First-principles data

We ran PET-OMat-S (machine-learned potential) on Li4PCl (space group R-3m) (-4.5% biaxial strain in the (0001) plane) and found that its energy relative to the unstrained structure is 20.52 meV atom⁻¹ and its mean in-plane normal stress in the tension-positive convention is -4.336 GPa.